compound; theory; remark; impurity diffusion activation energy [eV]
Au in Cu at 410 °C and −1.5 GPa; PBEsol energies in the five-frequency model; positive pressure is hydrostatic tension; 2.06
Sb in Cu at 320 °C and −1.5 GPa; PBEsol energies in the five-frequency model; positive pressure is hydrostatic tension; 1.80